| Compound | Space group | Functional | Result |
|---|---|---|---|
| ScRh4 | I4/m | r2SCAN | unscreened plasma frequency 3.94 eV; RMS Fermi velocity 3.02 ×10⁵ m/s; ρ·λ 10.6 ×10⁻¹⁶ Ω m²; min. plasma freq. 3.58 eV; highest plasma frequency ω_p in any direction 4.59 eV; ρλ product along the best axis 8.01 ×10⁻¹⁶ Ω m² |
| NiB (nickel monoboride) | P2₁2₁2₁ | r2SCAN | unscreened plasma frequency 3.41 eV; RMS Fermi velocity 2.94 ×10⁵ m/s; ρ·λ 13.1 ×10⁻¹⁶ Ω m²; min. plasma freq. 2.99 eV; highest plasma frequency ω_p in any direction 3.70 eV; ρλ product along the best axis 10.4 ×10⁻¹⁶ Ω m² |
| Mn₂Rh₂O₇ | Fd-3m | r²SCAN+U | unscreened plasma frequency 1.90 eV; RMS Fermi velocity 1.69 ×10⁵ m/s; ρ·λ 26.2 ×10⁻¹⁶ Ω m²; spin polarisation of the current 100 % |
| LaIrSi | P6₃/mmc | r2SCAN | unscreened plasma frequency 4.28 eV; RMS Fermi velocity 4.44 ×10⁵ m/s; ρ·λ 14.0 ×10⁻¹⁶ Ω m²; min. plasma freq. 3.43 eV; highest plasma frequency ω_p in any direction 4.65 eV; ρλ product along the best axis 12.9 ×10⁻¹⁶ Ω m² |
| V3WRu2 | Cmmm | r2SCAN | unscreened plasma frequency 3.84 eV; RMS Fermi velocity 2.97 ×10⁵ m/s; ρ·λ 11.3 ×10⁻¹⁶ Ω m²; min. plasma freq. 3.78 eV; highest plasma frequency ω_p in any direction 3.89 eV; ρλ product along the best axis 11.2 ×10⁻¹⁶ Ω m² |
| RhTi2Se4 | C2/m | r2SCAN | unscreened plasma frequency 2.69 eV; RMS Fermi velocity 3.17 ×10⁵ m/s; ρ·λ 23.3 ×10⁻¹⁶ Ω m²; min. plasma freq. 2.38 eV; highest plasma frequency ω_p in any direction 3.08 eV; ρλ product along the best axis 18.8 ×10⁻¹⁶ Ω m² |
| La₂PdZrS₅ | Cmc2₁ | r2SCAN | unscreened plasma frequency 0.52 eV; RMS Fermi velocity 1.97 ×10⁵ m/s; ρ·λ 380 ×10⁻¹⁶ Ω m²; min. plasma freq. 0.34 eV; highest plasma frequency ω_p in any direction 0.67 eV; ρλ product along the best axis 243 ×10⁻¹⁶ Ω m² |
| La₂MgRu₂ | C2/c | r2SCAN | unscreened plasma frequency 1.56 eV; RMS Fermi velocity 3.14 ×10⁵ m/s; ρ·λ 68.5 ×10⁻¹⁶ Ω m²; min. plasma freq. 1.36 eV; highest plasma frequency ω_p in any direction 1.68 eV; ρλ product along the best axis 60.6 ×10⁻¹⁶ Ω m² |
| CaCo5Ge3 | Cmcm | r2SCAN | unscreened plasma frequency 2.97 eV; RMS Fermi velocity 3.22 ×10⁵ m/s; ρ·λ 20.2 ×10⁻¹⁶ Ω m²; min. plasma freq. 2.15 eV; highest plasma frequency ω_p in any direction 3.96 eV; ρλ product along the best axis 10.8 ×10⁻¹⁶ Ω m² |
| MnFe | C2/m | r2SCAN | unscreened plasma frequency 3.01 eV; RMS Fermi velocity 2.70 ×10⁵ m/s; ρ·λ 16.8 ×10⁻¹⁶ Ω m²; min. plasma freq. 2.63 eV; highest plasma frequency ω_p in any direction 3.20 eV; ρλ product along the best axis 14.5 ×10⁻¹⁶ Ω m² |
| Pd6SnSbTe | I4mm | r2SCAN | unscreened plasma frequency 3.57 eV; RMS Fermi velocity 5.65 ×10⁵ m/s; ρ·λ 22.5 ×10⁻¹⁶ Ω m²; min. plasma freq. 2.09 eV; highest plasma frequency ω_p in any direction 4.12 eV; ρλ product along the best axis 17.2 ×10⁻¹⁶ Ω m² |
| Ta4GeP | P4/mcc | r2SCAN | unscreened plasma frequency 3.20 eV; RMS Fermi velocity 3.34 ×10⁵ m/s; ρ·λ 20.4 ×10⁻¹⁶ Ω m²; min. plasma freq. 3.06 eV; highest plasma frequency ω_p in any direction 3.46 eV; ρλ product along the best axis 18.6 ×10⁻¹⁶ Ω m² |